Calculated properties

Q: What does HSE06 give for Cl_C-N_C in 4H-silicon carbide in P63mc (4H polytype, charge -1, spin 1/2, on the hexagonal site of C and the hexagonal site of C, about C1 symmetry, nucleus: Cl with 2 Si at 2.14 to 2.43 Å, part of the defect, 2.43 Å from the atom with the most spin)?
A: The eQV_zz/h for ³⁵Cl is -23.2 MHz, the electric field gradient asymmetry parameter is 0.57, the atomic spin population (Voronoi partitioning) is 0.020 electrons, the s-projected spin magnetization within the atom's PAW sphere is 0.004 electrons, the p-orbital spin population in the atom's PAW sphere is 0.012 electrons and the N_d↑ − N_d↓ in the atom's PAW sphere is 0.001 electrons.